DFT results

Ag3 Li4 Na1 S4 in P4̄3m, #215 (-1% biaxial strain in the (001) plane) was studied in CHGNet 0.3.0 (machine-learned potential), where its total energy per atom referenced to zero strain equals 0.429 meV/atom and its avg. in-plane stress (+ = tension) equals -0.311 GPa.

Within DFT (PBE), ordered AlSb₀.₂₅As₀.₇₅ in P4̄3m, #215 (-0.75% biaxial strain in the (001) plane) is found to have a frequency of the lowest Γ-point optical mode (negative values denote imaginary frequencies) of 81.54 cm^-1.

CdCl2-type NiCl₂ in R3̄m, #166 was studied in vdW-DF-C09, where its frequency of the lowest Γ-point optical mode (negative values denote imaginary frequencies) equals 182.0 cm^-1.

Within DFT (PBEsol), hexagonal InGaO₃ in P6₃/mmc, #194 (-2% biaxial strain in the (0001) plane) is found to have an out-of-plane strain normal to (0001) of 1.889 %.